1. Cd5ZnTe6 in P3m1: B3LYP+SOC calculated energy band gap 1.46 eV
2. TiCu3In2 in P4/mmm: hybrid DFT (HSE06) calculated energy band gap 0.00 eV